Calculated properties

Y3Pt3BiSb2 (I-4m2) | DFT (PBE) | formation energy: -1.16 eV/atom
Li2CuTaSe4 (Pma2) | r²SCAN+rVV10 | formation energy: -0.94 eV/atom